{"formula": "CoIr5", "sg": "P-62m", "xc": "rMS-RPBEl", "remark": "not the ground state", "density of states within about 0.2 eV of the Fermi level [states/eV per atom]": 1.242, "spin polarisation near the Fermi level [%]": 3.56, "largest spin moment on one atom [μB]": 1.739}
{"formula": "Ga3Fe", "sg": "P42/mnm", "xc": "TM", "calculated widest gap near the Fermi level [eV]": 0.437, "calculated gap between filled and empty levels [eV]": 0.437}
{"formula": "InAu3Sc2", "sg": "P-3m1", "xc": "PET-OMat-S (machine-learned potential)", "volume [Å³/atom]": 19.8}
{"formula": "AlCdSbSe", "sg": "R3m", "case": "(11-20) face, 10.8 Å film", "xc": "PBEsol", "electron affinity [eV]": 4.02}
{"formula": "Ru2BaBP", "sg": "I4mm", "xc": "TM", "density of states within about 0.4 eV of the Fermi level [states/eV per atom]": 0.333}
{"formula": "PtNbGe", "sg": "P-6m2", "xc": "r2SCAN", "formation energy [eV/atom]": -0.51}
{"formula": "Mg3TiRh4", "sg": "R-3m", "case": "(11-20) surface, 4.3 Å film", "xc": "r2SCAN+D3(BJ)", "work function [eV]": 4.21}
{"formula": "RhMn4La2B4", "sg": "Fmmm", "xc": "PBEsol", "formation energy [eV/atom]": -0.36}
{"formula": "Cu8Ir", "sg": "I4/mmm", "case": "(100) face, 7.6 Å film", "xc": "rMS-RPBEl", "work function [eV]": 4.28}
{"formula": "NiCr2TiO6", "sg": "R3", "case": "neutral O vacancy (site 2 of 2), 40-atom cell, from the pure elements", "xc": "r2SCAN", "remark": "doubtful: the run may have ended in a false, metastable or unconverged electronic or spin state", "formation energy [eV]": 5.54}
{"formula": "ZrSe3", "sg": "P21/m", "case": "sheet, 2 layers", "xc": "rev-vdW-DF2", "electron affinity [eV]": 5.29}
{"formula": "GaCuZr", "sg": "P-6m2", "xc": "MACE-MPA-0 (machine-learned potential)", "remark": "without LO-TO splitting", "highest zone-center phonon frequency [cm-1]": 218}
{"formula": "NaCaP", "sg": "F-43m", "case": "(110) surface, 19.0 Å film", "xc": "PBEsol", "calculated smallest direct gap [eV]": 1.627}
{"formula": "Al5Ga", "sg": "P-6m2", "case": "(11-20) face, 4.3 Å film", "xc": "HSE06", "remark": "doubtful: it includes the strain energy of another functional's geometry", "surface energy [J/m2]": 0.92}
{"formula": "Ga5Ge", "sg": "Cmmm", "xc": "r2SCAN", "volume [Å³/atom]": 18.2}
{"formula": "Zr5NO2", "sg": "C2/c", "case": "(110) face, 9.8 Å film", "xc": "r2SCAN+rVV10", "surface energy [J/m2]": 2.03}
{"formula": "Mn2CrGeN", "sg": "I4/mcm", "xc": "PBEsol", "remark": "doubtful", "density of states within about 0.2 eV of the Fermi level [states/eV per atom]": 0.629, "spin polarisation near the Fermi level [%]": -40.51, "shear modulus (Hill average) [GPa]": 119.9, "Young's modulus (Hill average) [GPa]": 306.1, "elastic constant C11 [GPa]": 452.8, "elastic constant C12 [GPa]": 145.5}
{"formula": "Cs2CdGeS3O", "sg": "P1", "xc": "SCAN+rVV10", "remark": "doubtful: it includes the strain energy of another functional's geometry", "energy of mixing from Cs2CdGeO4 and Cs2CdGeS4 in the I-4 structure [meV/atom]": 11.19}
{"formula": "In4AuPdSr2", "sg": "Amm2", "case": "(010) face, 6.8 Å film", "xc": "HSE06", "density of states within about 0.2 eV of the Fermi level [states/eV per atom]": 0.449}
{"formula": "purple plague (Al2Au)", "sg": "Fm-3m", "case": "Ag at the Au position (Ag_Au), 1 in 8", "xc": "WC", "remark": "doubtful: it includes the strain energy of another functional's geometry", "substitution energy [eV]": 1.29}
{"formula": "Mo8W3Nb", "sg": "Cmmm", "case": "(010) face, 9.4 Å film", "xc": "r2SCAN+SOC", "work function [eV]": 4.10}
{"formula": "BiCa8Sb5", "sg": "I-4", "case": "Sn at the Sb position (Sn_Sb) (site 1 of 2), 1 in 10", "xc": "optB86b-vdW", "density of states within about 0.4 eV of the Fermi level [states/eV per atom]": 0.547}
{"formula": "Hf3Co4Ge2Si2", "sg": "C2/m", "case": "V substituting for Hf (6-fold site), 1 in 9", "xc": "r2SCAN", "density of states within about 0.4 eV of the Fermi level [states/eV per atom]": 0.609}
{"formula": "Sc2NS", "sg": "P63/mmc", "case": "neutral N-on-S antisite defect (N_S), 32-atom cell", "xc": "PBEsol", "density of states within about 0.4 eV of the Fermi level [states/eV per atom]": 0.338}